We ran PBEsol (partly with r2SCAN force constants) + T-matrix and Boltzmann transport on an indium-on-carbon substitution in 3C-silicon carbide (defect charge +2, spin moment 3 μB, concentration 1·10²⁰ cm⁻³, neglecting scattering by free electrons and holes) (remark: the same calculation in r2SCAN missed its lab check on dopants that give free carriers; leaves out scattering by the defect's spin or reorientation; may not be converged in the phonon mesh; from a small supercell, whose images affect the defect strongly) and found that its LTC at room temperature with the defect modelled solely by its mass difference ΔM is 182 W m-1 K-1.